Computed values

harmonic phonons (r2SCAN+U, with PBEsol+U's Born charges) predicts that LiCaUF₈ (space group I4̄) has a r2SCAN+U frequency of the lowest zone-center optical mode (imaginary reported as negative) of 98 cm^-1, an average vibrational frequency from r2SCAN with a Hubbard U correction of 270 cm^-1, a r2SCAN+U ZPE of 50.2 meV/atom, a highest r2SCAN+U phonon frequency of 569 cm^-1, an RMS displacement of F along one axis at 0 K (r2SCAN+U) of 0.0675 angstrom and a ⟨F⟩_F (r2SCAN+U) of 106 N/m. r2SCAN+U, harmonic predicts that PbMn4O8 (space group C2/m) has a r2SCAN+U frequency of the lowest zone-center optical mode (imaginary reported as negative) of -180 cm^-1, a highest Γ-point phonon frequency without LO-TO splitting (r2SCAN+U) of 649 cm^-1, a min ωph(q) over cell-doubling q (r2SCAN+U, < 0 if imaginary) of -107 cm^-1, an imaginary soft-mode frequency from r2SCAN with a Hubbard U correction (most negative value, 0 if none) of -180 cm^-1 and a highest r2SCAN+U phonon frequency of 649 cm^-1. harmonic phonons (r2SCAN+U, with PBEsol+U's Born charges) predicts that Na₄Ni(PO₄)₂ (space group P2₁/c) has a r2SCAN+U frequency of the lowest zone-center optical mode (imaginary reported as negative) of -18 cm^-1, a highest Γ-point phonon frequency without LO-TO splitting (r2SCAN+U) of 1121 cm^-1, a min ωph(q) over cell-doubling q (r2SCAN+U, < 0 if imaginary) of 30 cm^-1, an imaginary soft-mode frequency from r2SCAN with a Hubbard U correction (most negative value, 0 if none) of -18 cm^-1 and a highest r2SCAN+U phonon frequency of 1133 cm^-1. harmonic phonons (r2SCAN+U, with PBEsol+U's Born charges) predicts that MgMn₂(PO₄)₂ (space group P2₁/c) has a r2SCAN+U frequency of the lowest zone-center optical mode (imaginary reported as negative) of 84 cm^-1, a highest Γ-point phonon frequency without LO-TO splitting (r2SCAN+U) of 1149 cm^-1, a min ωph(q) over cell-doubling q (r2SCAN+U, < 0 if imaginary) of 49 cm^-1, an imaginary soft-mode frequency from r2SCAN with a Hubbard U correction (most negative value, 0 if none) of 0 cm^-1, a highest r2SCAN+U phonon frequency of 1159 cm^-1 and an average vibrational frequency from r2SCAN with a Hubbard U correction of 465 cm^-1. harmonic phonons (r2SCAN+U, with PBEsol+U's Born charges) gives Na₃CrF₆ (trisodium hexafluorochromate) (space group P2₁/c) a r2SCAN+U frequency of the lowest zone-center optical mode (imaginary reported as negative) of 76 cm^-1, a highest Γ-point phonon frequency without LO-TO splitting (r2SCAN+U) of 560 cm^-1, a min ωph(q) over cell-doubling q (r2SCAN+U, < 0 if imaginary) of 45 cm^-1, an imaginary soft-mode frequency from r2SCAN with a Hubbard U correction (most negative value, 0 if none) of 0 cm^-1, a highest r2SCAN+U phonon frequency of 614 cm^-1 and an average vibrational frequency from r2SCAN with a Hubbard U correction of 266 cm^-1. harmonic phonons (r2SCAN+U, with PBEsol+U's Born charges) gives VO (vanadium(II) oxide) (space group Pmmn) a r2SCAN+U frequency of the lowest zone-center optical mode (imaginary reported as negative) of 197 cm^-1, a highest Γ-point phonon frequency without LO-TO splitting (r2SCAN+U) of 472 cm^-1, a min ωph(q) over cell-doubling q (r2SCAN+U, < 0 if imaginary) of 137 cm^-1, an imaginary soft-mode frequency from r2SCAN with a Hubbard U correction (most negative value, 0 if none) of 0 cm^-1, a highest r2SCAN+U phonon frequency of 613 cm^-1 and an average vibrational frequency from r2SCAN with a Hubbard U correction of 347 cm^-1. harmonic phonons (r2SCAN+U, with PBEsol+U's Born charges) predicts that Mn2VO5 (space group C2/m) has a r2SCAN+U frequency of the lowest zone-center optical mode (imaginary reported as negative) of 95 cm^-1, a highest Γ-point phonon frequency without LO-TO splitting (r2SCAN+U) of 929 cm^-1, a min ωph(q) over cell-doubling q (r2SCAN+U, < 0 if imaginary) of 33 cm^-1, an imaginary soft-mode frequency from r2SCAN with a Hubbard U correction (most negative value, 0 if none) of 0 cm^-1, a highest r2SCAN+U phonon frequency of 991 cm^-1 and an average vibrational frequency from r2SCAN with a Hubbard U correction of 371 cm^-1. harmonic phonons (r2SCAN+U, with PBEsol+U's Born charges) gives SrMgMn(PO₄)₂ (space group P1̄) a r2SCAN+U frequency of the lowest zone-center optical mode (imaginary reported as negative) of 54 cm^-1, a highest Γ-point phonon frequency without LO-TO splitting (r2SCAN+U) of 1148 cm^-1, a min ωph(q) over cell-doubling q (r2SCAN+U, < 0 if imaginary) of 19 cm^-1, an imaginary soft-mode frequency from r2SCAN with a Hubbard U correction (most negative value, 0 if none) of 0 cm^-1, a highest r2SCAN+U phonon frequency of 1162 cm^-1 and an average vibrational frequency from r2SCAN with a Hubbard U correction of 454 cm^-1. harmonic phonons (r2SCAN+U, with PBEsol+U's Born charges) gives LiLa₄NiO₈ (space group Cmmm) a r2SCAN+U frequency of the lowest zone-center optical mode (imaginary reported as negative) of 24 cm^-1, a highest Γ-point phonon frequency without LO-TO splitting (r2SCAN+U) of 694 cm^-1, a min ωph(q) over cell-doubling q (r2SCAN+U, < 0 if imaginary) of 53 cm^-1, an imaginary soft-mode frequency from r2SCAN with a Hubbard U correction (most negative value, 0 if none) of 0 cm^-1, a highest r2SCAN+U phonon frequency of 731 cm^-1 and an average vibrational frequency from r2SCAN with a Hubbard U correction of 296 cm^-1.